DFT results

Crystal, Symmetry, System, Functional, Remark, Result
c-BN, -, "O(i), zero net charge", PBEsol (partly with r2SCAN force constants) + T-matrix and Boltzmann transport, "the same calculation in r2SCAN missed its lab check; from a small supercell, whose images affect the defect strongly", "phonon thermal conductivity at 300 K and a defect density of 1 × 10¹⁷ cm⁻³ 867 W/mK; κph (T = 300 K, n_def = 1 × 10¹⁸ cm⁻³) 852 W/mK; κL at 300 K with 1 × 10¹⁹ defects/cm³ 741 W/mK; lattice contribution to the thermal conductivity at 300 K with 1 × 10²⁰ defects per cm³ 423 W/mK; κ_lat(300 K) at a defect concentration of 1×10²¹ cm⁻³ 160 W/mK"
B4 ZnO, -, "In(Zn), direction-averaged, q = +1, n_def = 1e20 cm⁻³, carrier-phonon scattering not included", HSE06 (partly with r2SCAN force constants) + T-matrix and Boltzmann transport, the same calculation in r2SCAN missed its lab check on dopants that give free carriers, lattice thermal conductivity at 300 K with defect scattering from the mass difference only 46.1 W/mK
w-AlN, -, "P(i), direction-averaged, q = -1, n_def = 1e20 cm⁻³, carrier-phonon scattering not included", HSE06 (partly with r2SCAN force constants) + T-matrix and Boltzmann transport, the same calculation in r2SCAN missed its lab check on dopants that give free carriers; the defect's scattering is probably a little low, lattice contribution to thermal conductivity at 300 K including boundary scattering with Lb = 20 nm 24.4 W/mK; lattice contribution to thermal conductivity at 300 K including boundary scattering with Lb = 100 nm 43.3 W/mK; lattice contribution to thermal conductivity at 300 K including boundary scattering with Lb = 1000 nm 60.0 W/mK
beta-Si3N4, "P63/m, No. 176", "As(N), orientational average, charge state +2 on the 6h N site, relaxed to As_i–V_N-like geometry, electron-phonon scattering not included", HSE06 (partly with r2SCAN force constants) + T-matrix and Boltzmann transport, "the same calculation in r2SCAN missed its lab check on dopants that give free carriers; the defect's scattering is probably a little low; rough, as it's largely extrapolated to long waves; this method makes the pure crystal's conductivity far too high", κ_lat(300 K) at a defect concentration of 1×10²¹ cm⁻³ 20.6 W/mK
ZB GaAs, -, "Ba(Ga), q = -1, Ba relaxed off-site, no electron–phonon scattering, defect density 1e20 cm⁻³", PBEsol (partly with r2SCAN force constants) + T-matrix and Boltzmann transport, "the same calculation in r2SCAN missed its lab check on dopants that give free carriers; from a small supercell, whose images affect the defect strongly; rough, as an atom is too loosely held to be harmonic", lattice thermal conductivity at 300 K with defect scattering from the mass difference only 27.6 W/mK
3C-SiC, F-43m, "K on Si's site, charge +1, 2 unpaired electrons, no free-carrier scattering, 1e20 defects/cm³", PBEsol (partly with r2SCAN force constants) + T-matrix and Boltzmann transport, the same calculation in r2SCAN missed its lab check on dopants that give free carriers; the defect's scattering is probably a little low; leaves out scattering by the defect's spin or reorientation; may not be converged in the phonon mesh, lattice thermal conductivity at 300 K with defect scattering from force-constant changes only 174 W/mK
B1 MgO, -, "Sn(Mg), charge state +2, free-carrier scattering neglected, defect concentration 1 × 10²⁰ cm⁻³", r2SCAN + T-matrix and Boltzmann transport, this method missed its lab check on dopants that give free carriers, lattice thermal conductivity at 300 K with defect scattering from the mass difference only 43.6 W/mK
α-Al2O3, R-3c, "Sb on Al's site, charge +2, no free-carrier scattering, averaged over directions", r2SCAN + T-matrix and Boltzmann transport, this method missed its lab check on dopants that give free carriers; the defect's scattering is probably a little low, "phonon thermal conductivity at 300 K and a defect density of 1 × 10¹⁷ cm⁻³ 39.5 W/mK; κph (T = 300 K, n_def = 1 × 10¹⁸ cm⁻³) 39.3 W/mK; κL at 300 K with 1 × 10¹⁹ defects/cm³ 37.6 W/mK; lattice contribution to the thermal conductivity at 300 K with 1 × 10²⁰ defects per cm³ 28.6 W/mK; κ_lat(300 K) at a defect concentration of 1×10²¹ cm⁻³ 13.9 W/mK"
alpha-Ga2O3, R-3c, "Sb on Ga's site, neutral, averaged over directions", r2SCAN + T-matrix and Boltzmann transport, this method missed its lab check, "phonon thermal conductivity at 300 K and a defect density of 1 × 10¹⁷ cm⁻³ 16.3 W/mK; κph (T = 300 K, n_def = 1 × 10¹⁸ cm⁻³) 16.3 W/mK; κL at 300 K with 1 × 10¹⁹ defects/cm³ 16.0 W/mK; lattice contribution to the thermal conductivity at 300 K with 1 × 10²⁰ defects per cm³ 14.0 W/mK; κ_lat(300 K) at a defect concentration of 1×10²¹ cm⁻³ 8.71 W/mK"
cubic In2O3, -, "Se(O), electrically neutral, 1x10^20 defects/cc", HSE06 (partly with r2SCAN force constants) + T-matrix and Boltzmann transport, the same calculation in r2SCAN missed its lab check, lattice contribution to thermal conductivity at 300 K including boundary scattering with Lb = 20 nm 3.26 W/mK; lattice contribution to thermal conductivity at 300 K including boundary scattering with Lb = 100 nm 5.01 W/mK; lattice contribution to thermal conductivity at 300 K including boundary scattering with Lb = 1000 nm 8.13 W/mK
zinc-blende AlP, "F-43m, No. 216", "Zr(Al), charge state +1, free-carrier scattering neglected, defect concentration 1 × 10²⁰ cm⁻³", r2SCAN + T-matrix and Boltzmann transport, this method missed its lab check on dopants that give free carriers, lattice thermal conductivity at 300 K with defect scattering from the mass difference only 53.7 W/mK
C, Fd-3m, "Ni on C's site, charge +1, 1 unpaired electron, no free-carrier scattering, 1e20 defects/cm³", r2SCAN + T-matrix and Boltzmann transport, "this method missed its lab check on dopants that give free carriers; leaves out scattering by the defect's spin or reorientation; rough, as its spin state depends on the k-points; rough, as a distortion around the defect is nearly unstable", lattice thermal conductivity at 300 K with defect scattering from the mass difference only 659 W/mK; lattice thermal conductivity at 300 K with defect scattering from force-constant changes only 366 W/mK